Simulation summary

Tb3Tl5 in #63, (110) face, half a layer of Tl termination above Tl by r2SCAN -> half the trace of the surface stress tensor (tensile positive) 0.7 N/m
Y10In3Sn3 in P-62m, (10-11) surface, ending in half a plane of YIn over Y by r2SCAN -> half the trace of the surface stress tensor (tensile positive) 0.3 N/m